DFT results

## hexagonal La2O3 (space group P-3m1), Hf_La-O_i, charge +2, spin 1/2, about C1 symmetry, nucleus: La with 8 O at 2.34 to 3.14 Å, 4.88 Å from the atom with the most spin
DD-PBE0 on HSE06 geometries results
remark: the isotropic part lacks core polarization
¹³⁹La Fermi contact hyperfine coupling: 6.23 MHz
anisotropic ¹³⁹La hyperfine coupling constant b (A∥ = a + 2b): 4.55 MHz